When the (100) face of CaNb31N32 in Pm-3m, no. 221 is calculated with r2SCAN meta-GGA, the surface energy is 1.06 J/m². We ran r2SCAN meta-GGA on Nd2CuGe3 in Fmmm (remark: 4f moments left out) and found that its net moment is 0.00 μB per atom. When NaBC in P6_3/mmc, no. 194 is calculated with TASK, the calculated excess of the least direct gap over the band gap in TASK is 0.57 eV. We ran HSE06 hybrid DFT on HfWO5 in C2/c, no. 15 and found that its calculated band gap is 4.19 eV. When Sm3BiO6 in R-3 is calculated with r2SCAN meta-GGA (remark: 4f moments left out), the net moment is 0.00 μB per atom. We ran an optimally tuned hybrid (PBE-based, with a spin-orbit correction) on CsAlTe2 in I4/mcm, no. 140 and found that its calculated excess of the least direct gap over the band gap, by the optimally tuned hybrid is 0.59 eV. We ran r2SCAN+rVV10 on the (100) face of Mg2Cd3TeS4 in I-4m2, no. 119 and found that its semilocal electron affinity is 4.14 eV and its semilocal ionisation energy is 5.48 eV. When TbRhSb in Pnma, no. 62 is calculated with r2SCAN meta-GGA, the shear modulus is 45 GPa and the Young's modulus is 120 GPa. When TiCuSi in Pnma, no. 62 is calculated with r2SCAN meta-GGA, the energy of the cheapest swap of two unlike atoms is 1.49 eV. When Ga2GeTe in I-42d is calculated with HSE06 hybrid DFT, the calculated least direct gap is 1.12 eV and the calculated band gap with spin-orbit coupling is 0.93 eV. We ran r2SCAN+rVV10, against HSE06's band edges on the point defect H_i in MgSc2S4 thiospinel and found that its defect's deepest level, from the nearer band edge is 0.52 eV, its defect's donor level, below the conduction-band bottom is 0.52 eV, its defect's acceptor level, above the valence-band top is 2.10 eV and its formation energy of interstitial H⁺ at the valence-band top is 0.06 eV. When the (001) face of BaY2O4 in Pnma, no. 62 is calculated with r2SCAN meta-GGA, the adsorption energy of H on an anion is 0.18 eV. When In3WO7 in Cmcm, no. 63 is calculated with r2SCAN meta-GGA, the density is 7.60 g/cm³, the energy above competing phases is 89 meV/atom, the cohesive energy is 5.06 eV/atom and the states at Fermi level is 0.21 per eV per atom. We ran r2SCAN, of the electrons alone, at long wavelengths on Ba6La2Al4O15 in Cc, no. 9 and found that its birefringence is 0.010 and its refractive index is 1.937. When Zr2TiN in P6_3/mmc, no. 194 is calculated with r2SCAN meta-GGA, the mean surface energy of the equilibrium shape is 1.76 J/m², the share of the equilibrium shape on its main form of face is 53.1 %, the flatness of the equilibrium shape is 1, the elongation of the equilibrium shape is 1.08, the sphericity of the equilibrium shape is 0.94 and the formation energy of a 5 nm particle is -0.681 eV per atom. When the (001) face of Pd7Au5 in C2/m, no. 12 is calculated with r2SCAN meta-GGA, the adsorption energy of H by r2SCAN is -0.74 eV, the adsorption energy of OOH by r2SCAN is 3.572 eV and the adsorption energy of H less that of OOH by r2SCAN is -4.31 eV.